Simulation summary

Within transition-state theory on optB88-vdW//r2SCAN+rVV10, the reaction O-H* + Ru(acac)2(CO)2 → O-Ru(acac)(CO)2* + Hacac (Ru(acac)2(CO)2 = bis(acetylacetonato)dicarbonylruthenium) at a full inhibitor layer of (dimethylamino)trimethylsilane (bound by SiMe3(NMe2) + H* → SiC3H9* + C2H7N; 0.7 per nm²) on methylated a-SiO2 slab modeling SiOCH, bearing 2.8 Si-CH3 groups and 1.4 OH groups per nm² (1.45 nm² cell, gas at 10 Pa) (remark: not checked against measurements; one patch of a glass that a learned potential made; the slab may have a lower form; with estimated vibrations) is found to have a Arrhenius activation energy of desorption of the gaseous product (250 °C) of 1.36 eV and a log10 of the rate constant of desorption of the gaseous product in s⁻¹ (250 °C) of 5.7.